We ran PBEsol on the (10-10) surface plane of anti-NiAs-type NbN (film 7.7 angstroms in thickness) and found that its surface energy is 2.5 J/m2.

When the (10-10) surface plane of Sn<sub>3</sub>SeTe<sub>2</sub> [P-3m1] (film 3.8 angstroms in thickness) is calculated with PBEsol, the work function is 4.4 eV.

We ran PBEsol on a two-dimensional (2D) nanosheet of HfSSe [P-3m1] (layer count 1) and found that its theoretical smallest direct gap is 1.597 eV.

When a two-dimensional (2D) nanosheet of Hf<sub>4</sub>S<sub>4</sub>TeSe<sub>3</sub> is calculated with r²SCAN (remark: doubtful), the ionization energy is 5.5 eV.

We ran PBEsol on Cu<sub>3</sub>Rh [Pm-3m] and found that its density is 10.15 g/cm³, its mean distance to the nearest neighbour is 2.570 Å, its lattice constant a is 3.634 Å, its mean distance from Rh to its 12 nearest neighbours is 2.570 Å and its mean distance from Cu to its 12 nearest neighbours is 2.570 Å.

When the (010) surface plane of ZrSiN<sub>2</sub>O [Cc] (film 11.5 angstroms in thickness) is calculated with PBE, the electron affinity is 3.5 eV.

We ran PBEsol on Y4S3O3 [Pnc2] and found that its volume is 20 Å³/atom.

We ran PBE on the (11-20) surface plane of KYS<sub>2</sub> [R-3m] (film 6.1 angstroms in thickness) and found that its surface energy is 0.7 J/m2.

Measurements on SiO2 (phase not stated) find a mean surface energy of 0.307 J/m² (silica). We ran PBE on the (001) surface plane of α-cristobalite SiO<sub>2</sub> (film 8.6 angstroms in thickness) (remark: doubtful: it includes the strain energy of another functional's geometry) and found that its surface energy is 2.1 J/m2.

We ran PBEsol on a (101)-oriented film of Co<sub>2</sub>B (thickness of about 8 Å, with substitution of the outermost B by C) and found that its theoretical band gap is 0.0 eV.

When the (001) surface of CsSbO2 [C2/c] (7.1 Å film) is calculated with BLYP+D3, the ionization energy is 3.7 eV.

We ran PBE+D3 on a two-dimensional (2D) nanosheet of AgInI<sub>4</sub> [P2/m] (3L) and found that its cleavage energy is 0.3 J/m2.

When the (110) surface plane of L10 FeNi [P4/mmm] (film 8.7 angstroms in thickness) is calculated with PBEsol, the mean distance to the nearest neighbour is 2.439 Å, the distance between the film's outermost nuclei is 6.965 Å and the shortest distance between two atoms is 2.422 Å.

We ran HSE06@PBE on the (11-20) surface plane of SnGeSeTe [R3m] (film 4.2 angstroms in thickness) and found that its theoretical band gap is 1.4 eV.

When the neutral point defect O<sub>i</sub> in Sn<sub>3</sub>GeO<sub>8</sub> [Immm] (pure-element reservoirs, 24-atom supercell) is calculated with PBE+D3, the defect formation energy is 1.8 eV.

We ran SevenNet-0 (machine-learned potential) on SiGeO<sub>4</sub> [P6<sub>3</sub>mc] and found that its volume is 19 Å³/atom.

We ran rev-vdW-DF2 on a neutral Ni-on-Te antisite in 1T-NiTe2 [P-3m1] (27-atom cell, Ni-rich) and found that its defect formation energy is 1.3 eV.

We ran PBEsol on Ta5NbCN2 [P1] and found that its density of states within about 0.4 eV of the Fermi level is 0.326 states/eV per atom.

When the point defect Sb<sub>S</sub> in Cd<sub>3</sub>SSe<sub>2</sub> [P-3m1] (1 in every 4 substituted) is calculated with PBEsol, the lattice constant a is 3.965 Å, the lattice constant c is 9.738 Å, the mean distance from the doped site to its 6 nearest neighbours is 2.867 Å and the change in volume per atom is 2.793 %.

When Si substituting for Al in AlBNSb [R3m] (1 in 7) is calculated with PBEsol, the lattice constant a is 3.399 Å, the lattice constant c is 17.25 Å, the mean distance from the doped site to its 3 nearest neighbours is 1.884 Å and the change in volume per atom is -0.181 %.

When chalcopyrite CdSiAs2 [I-42d] is calculated with PET-MAD-S 1.6+D3(BJ) (machine-learned potential), the bulk modulus is 67 GPa.

When Cl substituting for Te (next to 1 Cd and 3 Hg) in Be2Cd2HgTe5 [Cm] (1 in 15) is calculated with LDA, the lattice constant a is 7.359 Å, the lattice constant b is 4.171 Å, the lattice constant c is 18.16 Å, the mean distance from the doped site to its 4 nearest neighbours is 2.790 Å and the change in volume per atom is -2.453 %.

We ran PBE on ZrTiO<sub>2</sub> [P321] (remark: doubtful) and found that its energy of mixing from TiO and ZrO in the P-62m structure is 34.80 meV/atom.

We ran PET-OMat-S (machine-learned potential) on NiCu<sub>5</sub> [C2/m] and found that its volume is 12 Å³/atom.

When Rb substituting for K in Cs2KAgF6 [Fm-3m] (1 in 4) is calculated with PBEsol, the substitution energy is 0.2 eV.

When Sn substituting for Ti (site 2 of 2) in Zr3Ti4N7 [Immm] (25% Sn) is calculated with LAK, the density of states within about 0.4 eV of the Fermi level is 0.386 states/eV per atom.

We ran PBEsol on the (11-20) surface plane of TaNbN<sub>2</sub> [P-6m2] (film 5.9 angstroms in thickness) and found that its mean distance to the nearest neighbour is 2.060 Å, its distance between the film's outermost nuclei is 4.361 Å and its shortest distance between two atoms is 1.995 Å.

We ran PBEsol on the (001) surface of Au [Fm-3m] (12.2 Å film) and found that its mean distance to the nearest neighbour is 2.868 Å, its distance between the film's outermost nuclei is 10.12 Å and its shortest distance between two atoms is 2.861 Å.

In experiments on ZnTe (cubic, F-43m), the electron affinity is 3.53 eV (298 K). When the (10-10) surface plane of hexagonal ZnTe [P6<sub>3</sub>mc] (film 3.8 angstroms in thickness) is calculated with PBE, the electron affinity is 3.3 eV.

We ran WC on a (111) film of Ag (about 9 Å thick) and found that its work function is 4.6 eV.

When the (110) surface plane of fluorite-type AuGa<sub>2</sub> (film 6.6 angstroms in thickness) is calculated with PBE (remark: doubtful), the density of states within about 0.2 eV of the Fermi level is 0.379 states/eV per atom.

When HfGeO4 [I-4m2] is calculated with PBE, the theoretical band gap is 2.9 eV.